Calculated properties

When Au$_2$Cd$_2$La (I4/mmm, tetragonal) is calculated with PBEsol (remark: doubtful), the cell parameter along the c axis is 13.08 Å.

We ran HSE06+D3 on tetragonal BrH$_4$N (+0.75% strain applied along the [100] axis) and found that its cell parameter along the c axis is 4.107 Å, its calculated density is 2.411 g cm⁻³, its average nearest-neighbor distance ⟨d$_{NN}$⟩ is 1.254 Å, its minimum distance from H to its nearest neighbors is 1.032 Å, its d$_{max}$ from H to its first coordination shell is 1.032 Å and its average transverse strain is -0.223 %. When unstrained BrH4N (solid, Pm-3m) is measured, the density is 2.4314 g/cm³ (300 K, cubic). When unstrained BrH4N (tetragonal, PH4I type, P4/nmm) is measured, a = 5.697, c = 4.046 Å (128 K).